DFT results

Formula & Space group & System & Theory & Result \\
\hline
BaO3Zr(101) surface & Imma & outermost layer BaO, subsurface ZrO2 and, on the other side, outermost layer ZrO2, subsurface BaO & r²SCAN & mean surface energy γ 1.17 J m-2; energy of occupied surface states above the valence band maximum 0.75 eV; mean tensile surface stress τ (in-plane average) 1.7 N/m \\
Co2Sn8Sr(010) surface & Cccm & outermost layer 2 Sn, subsurface 2 Sn and Sn and, on the other side, outermost layer 2 Sn, subsurface Sn & r²SCAN & mean surface energy γ 0.61 J m-2; mean tensile surface stress τ (in-plane average) 0.7 N/m \\
SrAu4Al8Si & P4mm & (100) surface, ending in Au2Al4Si over SrAu2Al4 and, on the other side, ending in SrAu2Al4 over Au2Al4Si & r²SCAN & mean surface energy γ 1.22 J m-2; mean tensile surface stress τ (in-plane average) 1.1 N/m \\
AgCr8Mn3S16(0001) surface & R3m & outermost layer Cr, subsurface Ag and, on the other side, outermost layer Mn, subsurface 3 S and S & r²SCAN & mean surface energy γ 0.91 J m-2; mean tensile surface stress τ (in-plane average) 0.0 N/m \\